Ca3 Mg1 O8 Si2 (space group No. 15) by DD-r2SCANH => excess of the least direct gap over the band gap by DD-r2SCANH 0.06 eV
LiSrScF6 (space group P312) by DD-r2SCANH with spin-orbit coupling => excess of the least direct gap over the band gap by DD-r2SCANH 0.05 eV